DFT results

reaction BCl(AsH3)(g) → B(AsH3)(g) + Cl(g) by CCSD(T)//ωB97X-D3(BJ) (remark: not checked against measurements; the neutral has a lower form) => bond dissociation energy (BDE) at 0 K 5.03 eV
the gas-phase dissociation C3F8 → i-C3F7 + F, parent molecule: octafluoropropane by PBE0-D3(BJ)//ωB97X-D3(BJ) (remark: not checked against measurements) => bond dissociation energy (BDE) at 0 K 4.80 eV
gas-phase dissociation nHexNH2 → CH3CH2CH2CH2CH2 + CH2NH2, parent molecule: hexylamine by PBE0-D3(BJ)//ωB97X-D3(BJ) (remark: not checked against measurements) => bond dissociation energy (BDE) at 0 K 3.31 eV
reaction SeI2(g) → SeI(g) + I(g) by PBE0-D3(BJ)//ωB97X-D3(BJ) (remark: not checked against measurements) => bond dissociation energy (BDE) at 0 K 1.57 eV